Computed values

clean Co(0001), In atom (in C2H6In; bonded to 2 C, and to 2 Co of the surface) of the adsorbed product of the step InMe3 → InMe2* + Me*, surface coverage 1.19 nm⁻²
functional: r²SCAN+rVV10
remark: the product may have lower forms
d(In–C): 2.18 Å
minimum adsorbate–substrate bond length d(In–Co): 2.64 Å
longest In–Co(surf) bond length: 2.66 Å
height z (z = 0 at the top heavy atom of the adsorbate-free surface): 2.3 Å